DFT results

Compound  Case  Functional  Remark  Result
monoclinic HfO2  B_Hf  DD-RSH-CAM  this method missed its lab check  transition level above valence band (+3/0) 1.60 eV; transition level below conduction band (+3/0) 5.18 eV; transition level above valence band (0/-1) 1.72 eV; transition level below conduction band (0/-1) 5.06 eV
4H-SiC  Si_C, at the k site of C, total magnetic moment 1 μ_B for q = +1 and 0 μ_B for q = 0  DD-r2SCAN  -  transition level above valence band (+1/0) 0.42 eV; transition level below conduction band (+1/0) 3.08 eV